Calculated properties

Calculations on SnCdPb2Te4 (space group R3m) (-1% uniaxial strain parallel to [0001]) with DFT-HSE06 yield a longitudinal stress in uniaxial tension (+) or compression (−) of -0.411 GPa.

With r2SCAN-L, we obtain for InBi (space group P4/nmm) (+1% uniaxial strain along [110]) a longitudinal stress in uniaxial tension (+) or compression (−) of 0.380 GPa.

With DFT-PBEsol, we obtain for Pt5Yb (space group P6/mmm) (+1.6% uniaxial strain parallel to [0001]) a longitudinal stress in uniaxial tension (+) or compression (−) of 5.313 GPa.

Calculations on CuZnO2 (space group P3m1) (+1% uniaxial strain along [1-100]) with DFT-PBEsol (remark: doubtful) yield a longitudinal stress in uniaxial tension (+) or compression (−) of 1.000 GPa.

With DFT-r2SCAN, we obtain for MoMnIrGe (space group F-43m) (+2% uniaxial strain along [001], other dimensions held) (remark: doubtful) a longitudinal stress in uniaxial tension (+) or compression (−) of 5.802 GPa.

With DFT-PBEsol, we obtain for GaPt2Fe (space group I4/mmm) (+1% uniaxial strain parallel to [001]) a longitudinal stress in uniaxial tension (+) or compression (−) of 1.722 GPa.

With DFT-r2SCAN, we obtain for ilmenite-type VCuO3 (space group R-3) (uniaxially strained by +4.5% along [0001], zero transverse strain) a longitudinal stress in uniaxial tension (+) or compression (−) of 8.396 GPa.

With DFT-r2SCAN, we obtain for Al8N2P4SbAs (space group Fmm2) (uniaxially strained by +4.5% along [001], zero transverse strain) a longitudinal stress in uniaxial tension (+) or compression (−) of 5.482 GPa.